Simulation summary

r2SCAN+rVV10//rev-vdW-DF2 run on reaction Ru(acac)3(g) + 3/2 BH3(g) → Ru(s) + 3/2 BH2OC(CH3)(CHC(CH3)(O))(g) + 3/2 Hacac(g), Hacac: acetylacetone (enol), acac: acetylacetonate (remark: this method missed its lab check, putting depositions too far uphill) finished: electronic contribution to the reaction energy = -3.50 eV, reaction free energy at 200 °C with each gas at 1 bar = -3.87 eV, reaction free energy at 300 °C with each gas at 1 bar = -3.97 eV, reaction free energy at 400 °C with each gas at 1 bar = -4.07 eV
optB88-vdW//rev-vdW-DF2 run on C2H4 on β-Mo2N(001) with both Mo and N atoms in the terminating layer (remark: the same calculation in rev-vdW-DF2 missed its lab check) finished: ΔE_ads (negative for stable adsorption) = -1.41 eV, energy of formation from CH4(g) and H2(g) = 0.90 eV
DFT-r2SCAN run on hexagonal lanthana, V_{La}, μ_tot(q = -2) = 1 μB, μ_tot(q = -3) = 0 μB (remark: one charge is never the lowest (negative U); the host also self-traps holes; from an extrapolated curve; such barriers missed their lab check, and real ones can be far lower) finished: classical hole-capture energy barrier from the crossing of the configuration-coordinate curves, initial charge -3 = 0.04 eV, Marcus activation energy for hole capture by the defect in charge state -3 = 0.09 eV
ωB97M(2) with measured sublimation enthalpies run on reaction MoH2Cp2(g) + 10 NH3(g) → Mo(s) + 10 HCN(g) + 16 H2(g) (remark: the same calculation in ωB97M-V missed its lab check) finished: Δ_rH(298 K) = 16.35 eV
HSE06 on r2SCAN geometries run on amorphous InGaZnO4, O atom (bonded to 2 Ga and 1 Zn at 1.81 to 2.08 Å), defect-free, quenched sample 5 (remark: such values missed their lab check; a learned potential made the glass) finished: ¹⁷O quadrupolar coupling constant C_Q = 3.56 MHz
r2SCAN+rVV10 run on Ni(MeCp)2 adsorbed on hydroxylated α-Al2O3(0001), with 15.3 bridging OH per nm², not dissociated, surface concentration 0.73E14 cm-2 finished: net Bader charge of the adsorbate = 0.00 e, vacuum-level change caused by the adsorbate = 0.07 eV, absolute value of the Hirshfeld magnetic moment on the adsorbate = 2.00 μB
LC-ωPBE-D3(BJ)/SMD//B3LYP-D4 run on Si-N bond-breaking reaction in wet etching of silicon nitride by aqueous F⁻ (cluster model Si(NHSiH3)3-NH2), 3 extra explicit H2O, [etchant] = 1 M, associative pathway (remark: this method missed its lab check; the change with temperature is unreliable; ωB97M-V's Si-N barriers are far below those from measured etch rates) finished: log10(k_Eyring/s⁻¹) per bond at 80 °C with 1 mol/L etchant = 0.4
PBE0-D3(BJ)//ωB97X-D3(BJ) run on gaseous IrFCl3, name: trichlorofluoroiridium (remark: not checked against measurements; includes a large, rough spin-orbit shift) finished: IP_vert = 10.68 eV
r2SCAN+rVV10 run on wurtzite GaN with Zn on 33.3% of the cation sites and Nb on 16.7% of the cation sites, stress-free, one quasi-random Ga24Zn16Nb8N48 cell, uniform polarization reversal through the layered hexagonal structure (remark: not checked against measurements) finished: ferroelectric switching barrier = 211.9 meV per formula unit, energy offset of the reversed-polarization state from the starting state, without dopant migration = -5.8 meV per formula unit, ½ΔP on switching, c-axis component = 122.3 μC/cm²
ωB97M-V//ωB97X-D3(BJ) run on gaseous PH2I, name: iodophosphine finished: P(3p) character of the attached electron's orbital at the anion's equilibrium geometry = 60 %, I(5p) character of the attached electron's orbital at the anion's equilibrium geometry = 36 %, excess-electron orbital RMS radius (optimised anion) = 2.4 Å
r2SCAN+rVV10 run on P21/c monoclinic phase of Hf0.5Zr0.5O2 with Lu dopants on 6.25% of cation sites and Ta co-dopants on 6.25%, unstressed, disorder represented by a single Hf14Zr14Lu2Ta2O64 quasirandom cell finished: mass density ρ = 8.255 g cm⁻³, effective IR-active phonon frequency = 343 1/cm
transition-state theory on ωB97M(2)//PBE0-D3(BJ) run on the gas-phase reaction BH2(OiPr) → BH + iPrOH (remark: not checked against measurements; the saddle lies below the separated products) finished: common logarithm of the unimolecular rate coefficient in the high-pressure limit (s⁻¹), 200 °C = -37.8, common logarithm of the unimolecular rate coefficient in the high-pressure limit (s⁻¹), 300 °C = -28.4, common logarithm of the unimolecular rate coefficient in the high-pressure limit (s⁻¹), 400 °C = -22.0
optB86b-vdW on r2SCAN geometries run on cubic RuTi [Pm-3m], vacancy-mediated migration of aluminum, Ti-site species + V_Ti pair, chemical-potential range cut off by elemental precipitation or spontaneous vacancies, stability against other compounds not imposed (remark: the same calculation in r2SCAN missed its lab check; an upper bound; diffusion in real samples may be far faster) finished: E_a for diffusion, equilibrium c_v, Ru-rich = 4.74 eV, E_a for diffusion, equilibrium c_v, Ti-rich = 6.27 eV
r2SCAN+rVV10 run on Pca2_1 ZrO2 (100) slab in vacuum (6 cation layers), polar c direction, nothing adsorbed, each 51 Å² 1×2 cell with 1 O vacancy and 2 Gd in place of Zr, Gd in the top cation plane (remark: not checked against measurements; the doped film is only metastable; the k-mesh can miss a band edge; 4f levels left out) finished: depth of the valence band maximum below the vacuum level of the face near the dopants = 6.81 eV, ionization potential on the side away from the dopants = 7.58 eV, χ (dopant-side surface) = 2.79 eV, surface electron affinity on the side of the slab furthest from the dopant atoms = 3.56 eV, calculated E_gap (counting any surface states) = 4.02 eV
r2SCAN+rVV10 run on Si0.5Ge0.5(100)-(2×1) with one Cl per dimer atom, etch step (*Ge)(*GeCl)(*Si)SiCl + HCl(g) → (*Ge)(*Si)SiCl2 + *GeHCl (HCl breaking the Si-Ge dimer bond), 1.22 nm² surface cell (remark: one random arrangement of the alloy) finished: d(Si–Cl) of the new bond in the product = 2.05 Å, d(Ge–H) of the new bond in the product = 1.57 Å
LAK on r2SCAN geometries run on a-In-Ga-O (cation ratio In:Ga = 1:1), O atom (bonded to 3 Ga; 3.23 Å from the defect) at an O vacancy holding one H (charge -1; as H on metal; the missing O was bonded to 1 In and 2 Ga; nearest metals Ga at 1.9 Å, Ga at 2.0 Å, In at 2.2 Å, In at 3.1 Å and Ga at 3.2 Å) (remark: such values missed their lab check; a learned potential made the glass; it may ionize in a larger cell; metals trap two of the electrons, and in HSE06 such forms are almost never as stable as charge +1) finished: ¹⁷O quadrupolar coupling constant C_Q = 5.24 MHz
r2SCAN+rVV10 run on Ta in place of Hf paired with N in place of O at the 180° domain wall on (010) in polar orthorhombic (Pca21) Hf0.5Zr0.5O2, with the tetragonal pattern reversed and the polar layers in register, which is locally Pbca, cations ordered in planes that alternate along c, charge 0, defect at (0, 0, 0) and (0.25, -0.25, 0.25) of the non-polar parent's cell, 3-fold O site, one defect per 53 Å² of wall (remark: not checked against measurements) finished: defect-to-DW binding energy (positive means attraction) = 0.083 eV, absolute domain-to-domain energy difference of the defect = 0.000 eV
DFT-PBEsol run on C54 TiSi2 [Fddd], Mn on Ti's site (remark: not checked against measurements) finished: hydrostatic strain-induced shift in formation energy at ΔV/V = -1.5% = -121 meV, hydrostatic strain-induced shift in formation energy at ΔV/V = +1.5% = 117 meV, ΔE_f at -2% biaxial strain in the (001) plane = -308 meV, ΔE_f at +2% biaxial strain in the (001) plane = 231 meV, strain-induced shift in formation energy, uniaxial stress along [100], ε = -1% = -66 meV, strain-induced shift in formation energy, uniaxial stress along [100], ε = +1% = 58 meV
RPBE//rev-vdW-DF2 run on the reaction CH3NH* → CH3* + NH* on Si-terminated tetragonal MoSi2(112) (remark: not checked against measurements) finished: surface reaction energy ΔE, each adsorbate in its own cell = -0.64 eV
scalar-relativistic Hartree-Fock run on isolated system of one neutral zirconium atom and one neutral bismuth atom, most stable electronic state found, E = 0 for the dissociated atoms (remark: not checked against measurements; lacks spin-orbit coupling, which matters here) finished: interatomic potential energy U(r) at r = 1.8 Å = 15.46 eV, interatomic potential energy U(r) at r = 2 Å = 7.015 eV, interatomic potential energy U(r) at r = 2.2 Å = 3.008 eV, interatomic potential energy U(r) at r = 2.4 Å = 1.078 eV
ωB97M-V//ωB97X-D3(BJ) run on intermediate minimum on the potential energy surface for the gas-phase ligand exchange WF6 + Al(CH3)2Cl → WClF5 + Al(CH3)2F, total spin 0, having both the existing and the new bonds (remark: not checked against measurements) finished: 298 K enthalpy referenced to the isolated reactants = -21.5 kJ mol⁻¹
HSE06 on r2SCAN geometries run on a-In-Zn-O (cation ratio In:Zn = 1:3), O atom (bonded to 1 In and 3 Zn; 2.50 Å from the defect) at an O vacancy holding one H (charge -1; as H on metal; the missing O was bonded to 1 In and 3 Zn; nearest metals Zn at 1.5 Å, Zn at 1.8 Å, In at 2.0 Å, Zn at 2.5 Å and Zn at 3.1 Å) (remark: such values missed their lab check; a learned potential made the glass; it may ionize in a larger cell; metals trap two of the electrons, and in HSE06 such forms are almost never as stable as charge +1) finished: ¹⁷O quadrupolar coupling constant C_Q = 2.64 MHz
RPBE run on the fcc Ir(111) / 3.5 F atoms per nm² / fcc Ir(111) junction, listed from the bottom up, close-packed rows parallel, the two leads aligned (remark: the same calculation in r2SCAN missed its lab check; an idealized interface) finished: W_sep at the weakest cut = 2.86 J m-2
rev-vdW-DF2 run on R-stacked bilayer H-MoTe2 in the AbA BcB configuration, at 0.5 GPa vertical pressure, sites listed from the bottom up, capitals for anions (remark: not checked against measurements) finished: calculated E_gap = 0.95 eV